Simulation summary

interstitial C at the asymmetric 53° grain boundary (12 -10 -2 3)/(-4 -6 10 13) in hcp Ru (ML-potential energy ranking 1 of 123 (1 = lowest energy), solute loading 0.77 atoms per nm²) was studied in r2SCAN (remark: not checked against measurements), where its energy change on moving the solute from its most stable site in bulk Ru to this site (negative if bound) equals -1.56 eV.